compound; case; method; remark; result
gaseous GeH2(SMe2); name: (dimethyl sulfide)dihydridogermanium; ωB97M-V//ωB97X-D3(BJ); not checked against measurements; "ionization energy without geometry relaxation 7.87 eV; adiabatic ionization energy 7.24 eV; adiabatic electron affinity for forming the anion as weakly bound fragments 0.37 eV; VDE of the anion (dissociated into weakly bound fragments) 1.30 eV"
gaseous MoO2(NMe2)2; name: bis(dimethylamido)dioxomolybdenum; r²SCAN-D4//ωB97X-D3(BJ); not checked against measurements; "ionization energy without geometry relaxation 7.84 eV; adiabatic ionization energy 7.65 eV; adiabatic electron affinity (AEA) 0.80 eV; anion vertical detachment energy 1.48 eV"
gaseous InMe(hfac); name: (hexafluoroacetylacetonato)(methyl)indium; ωB97M-V//ωB97X-D3(BJ); not checked against measurements; "ionization energy without geometry relaxation 7.87 eV; adiabatic ionization energy 6.66 eV; EA_v 1.67 eV; adiabatic electron affinity (AEA) 2.34 eV; anion vertical detachment energy 2.91 eV"
gaseous LaCp; name: (cyclopentadienyl)lanthanum; ωB97M-V//ωB97X-D3(BJ); "not checked against measurements; a ground state's spin is unsure; spin-contaminated; not a one-electron transition, so may not be a spectrum's first strong band"; ionization energy without geometry relaxation 4.83 eV
gaseous Pd(OH); name: hydroxopalladium; B2GP-PLYP-D3(BJ)//ωB97X-D3(BJ); not checked against measurements; "ionization energy without geometry relaxation 9.24 eV; adiabatic ionization energy 9.17 eV; EA_v 1.51 eV; adiabatic electron affinity (AEA) 1.54 eV; anion vertical detachment energy 1.59 eV"
gaseous SnCl3I; name: trichloroiodotin; r²SCAN-D4//ωB97X-D3(BJ); not checked against measurements; "ionization energy without geometry relaxation 10.15 eV; adiabatic ionization energy 9.81 eV; adiabatic electron affinity (AEA) 2.77 eV"
gaseous InCl3(PH3); name: trichloro(phosphine)indium; CCSD(T)//ωB97X-D3(BJ); not checked against measurements; "ionization energy without geometry relaxation 11.08 eV; EA_v 0.42 eV; adiabatic electron affinity for forming the anion as weakly bound fragments 1.85 eV; VDE of the anion (dissociated into weakly bound fragments) 3.58 eV"
gaseous SeCl(NCO); name: chloro(isocyanato)selenium; ωB97M-V//ωB97X-D3(BJ); not checked against measurements; "ionization energy without geometry relaxation 9.17 eV; adiabatic ionization energy 8.99 eV; EA_v 0.65 eV; adiabatic electron affinity (AEA) 2.29 eV; anion vertical detachment energy 3.88 eV"